Compound & Space group & Case & Method & Remark & Result \\
\hline
HfPd$_{2}$In & No. 123 & (001) biaxial strain ε$_{∥}$ = +1.6%, ordered-cell indexing & LDA+SOC & - & DOS within ~0.4 eV of E$_{F}$ 0.550 states/eV per atom \\
La2AgCu3Al4 & P-4m2 & Au substituting for Ag, 1 in 4 & PBEsol & - & ΔE$_{sub}$ -1.00 eV \\
NbWMoCo$_{5}$ & No. 38 & neutral tungsten vacancy, 32-atom supercell, referenced to the pure elements & MACE-MPA-0 (machine-learned potential) & - & E$_{form}$ 2.71 eV \\
Ho$_{2}$CP$_{2}$O$_{2}$ & No. 12 & - & PBEsol & - & ρ$_{calc}$ 6.132 g/cm^3; average nearest-neighbor distance 1.984 Å; nearest-neighbor distance averaged over P atoms 1.631 Å \\
TiFeCoGa & No. 216 & - & r2SCAN & - & volume per atom 11.9 Å³/atom \\
Pb$_{5}$STe$_{4}$ & No. 12 & bismuth-on-lead substitution (next to 6 Te), substitution level 1/15 & PBEsol & - & ΔE$_{sub}$ 0.83 eV \\
YbCoIn$_{5}$ & No. 123 & neutral indium-on-ytterbium antisite defect, 28-atom supercell, referenced to the pure elements & r2SCAN & - & E$_{form}$ 3.16 eV \\
Y$_{2}$ZnSn & No. 11 & (001) face, slab thickness = 7.9 Å & HSE06 & doubtful: it includes the strain energy of another functional's geometry & E$_{surf}$ 1.32 J/m^2 \\
ReSeTe & No. 2 & two-dimensional structure, 2L & r²SCAN+D3(BJ) & - & E$_{vac}$ − E$_{VBM}$ 5.01 eV \\
titanium trisulfide & - & neutral titanium-on-sulfur antisite defect (3-fold site) in a sheet, Ti-rich case, periodic cell with 32 atoms & r2SCAN & - & E$_{form}$ -2.10 eV \\
W$_{2}$Mo$_{2}$GeSi$_{7}$ & No. 99 & neutral tungsten vacancy (next to 4 Ge and 6 Si), 48-atom supercell, referenced to the pure elements & SevenNet-0 (machine-learned potential) & - & E$_{form}$ 1.79 eV \\
NiCo2Te4 & I41/amd & - & PBEsol & - & DOS within ~0.4 eV of E$_{F}$ 0.414 states/eV per atom \\
Cd5STe4 & I-4m2 & neutral Cd vacancy (site 2 of 3), 30-atom cell & GAM & - & theoretical width of the largest electronic gap close to E$_{F}$ 0.815 eV; theoretical gap between the highest occupied and lowest unoccupied levels 0.000 eV \\
Hf$_{2}$ZrTiS$_{8}$ & No. 1 & arsenic-on-sulfur substitution (site 8 of 8), substitution level 1/16 & rVV10 & doubtful: it relaxed to a cell whose proportions differ from the given one's by over 8% & theoretical gap between the highest occupied and lowest unoccupied levels 0.000 eV \\
Sc4HfTiO10 & Cm & neutral Sc vacancy (site 3 of 4), 48-atom cell & DD-RSH-CAM & - & theoretical width of the largest electronic gap close to E$_{F}$ 2.460 eV; theoretical gap between the highest occupied and lowest unoccupied levels 1.850 eV; net μ$_{spin}$ per cell 3 μB; largest local spin magnetic moment μ$_{spin}$ 0.872 μB \\
In3Ga5N8 & Pm & neutral Ga vacancy (site 4 of 5), 32-atom cell, from the pure elements & vdW-DF2 & doubtful: it includes the strain energy of another functional's geometry & E$_{form}$ 6.44 eV \\
LaAgSe$_{2}$O$_{8}$ & No. 164 & - & PBEsol & - & median photon energy hν for optical transitions 7.820 eV \\
B2 MnPd & Pm-3m & Nb substituting for Pd, 1 in 16 & PBEsol & doubtful: the cell's symmetry or starting geometry may have kept it from a lower structure & net μ$_{spin}$ per cell 0.064 μB \\
Si$_{4}$C$_{3}$Ge & No. 26 & (110) face, slab thickness = 8.6 Å & PBEsol & - & theoretical bandgap energy 0.99 eV \\
MoSTe & No. 156 & iodine-on-sulfur substitution (site 1 of 3), substitution level 1/12 & PET-OMAD-S+D3(BJ) (machine-learned potential) & - & ΔE$_{sub}$ 1.49 eV \\
MgBeSn$_{2}$As$_{4}$ & No. 82 & (100) face, slab thickness = 14.4 Å & HISS & - & theoretical bandgap energy 1.60 eV \\
HfTiN$_{2}$ & No. 194 & neutral hafnium vacancy, 32-atom supercell, referenced to the pure elements & PET-OMat-S (machine-learned potential) & - & E$_{form}$ 3.23 eV \\
Hf$_{3}$Ti$_{3}$Ni$_{4}$Zn$_{2}$ & No. 139 & - & PET-OMat-S (machine-learned potential) & - & max. Γ phonon freq. (computed cell) 242.9 cm^-1 \\
NbMo$_{8}$ & No. 139 & - & HSE06 & - & volume per atom 15.6 Å³/atom \\
CaBiO$_{2}$Cl & No. 11 & (110) face, slab thickness = 10.2 Å & SCAN+rVV10 & - & E$_{vac}$ − E$_{VBM}$ 6.49 eV \\
BaSr2O3 & Immm & - & PBEsol & doubtful & harmonic average of the effective mass of holes over crystal directions 0.902 mₑ \\
Ba2TiS3Se & Immm & - & HISS & - & theoretical direct band gap 1.006 eV \\
Mn$_{4}$OsSi & No. 10 & - & HSEsol & - & theoretical bandgap energy 0.00 eV \\
Ti4WIn3 & P4/mmm & neutral W-on-Ti antisite (12-fold site), 32-atom cell & HSE06 & - & DOS within ~0.4 eV of E$_{F}$ 0.528 states/eV per atom \\
K$_{2}$Cu$_{3}$Ge$_{5}$O$_{14}$ & No. 2 & indium-on-germanium substitution (site 3 of 3), substitution level 1/5 & MS0 & - & net μ$_{spin}$ per cell 2 μB; largest local spin magnetic moment μ$_{spin}$ 0.670 μB \\
SrAgO$_{2}$ & No. 123 & sulfur-on-oxygen substitution, substitution level 1/16 & r2SCAN & doubtful & ΔE$_{sub}$ 2.03 eV \\
Sc$_{3}$Pt$_{2}$Au & No. 123 & neutral platinum-on-gold antisite defect, 24-atom supercell, referenced to the pure elements & PET-OMat-S (machine-learned potential) & - & E$_{form}$ -0.67 eV \\